r2SCAN+rVV10 run on Mg-doped, O-deficient tetragonal HfO₂ (P42/nmc) with Mg on 3.12% of cation sites and compensating vacancies on 1.56% of O sites, in-plane cell vectors of the polar phase's (111) plane scaled by -3% biaxial strain, own orientation of lowest energy, one special quasi-random Hf₃₁MgO₆₃ cell (remark: the tetragonal cell is distorted, and is tetragonal only on average) finished: effective CN of Mg = 4.7, average first-shell bond length of Mg = 2.051 Å, effective CN of Hf = 6.4, average first-shell bond length of Hf = 2.117 Å, effective CN of O = 3.3, average first-shell bond length of O = 2.119 Å
r2SCAN+rVV10 run on antipolar Pbca-ZrO₂ with 3.12% of the host cations replaced by magnesium and 1.56% of the oxygen sites left vacant to compensate, in-plane cell vectors of the polar phase's (001) plane scaled by +2% biaxial strain, own orientation of lowest energy, one special quasi-random Zr₃₁MgO₆₃ cell finished: effective CN of Mg = 5.7, average first-shell bond length of Mg = 2.152 Å, effective CN of Zr = 6.7, average first-shell bond length of Zr = 2.158 Å, effective CN of O = 3.4, average first-shell bond length of O = 2.156 Å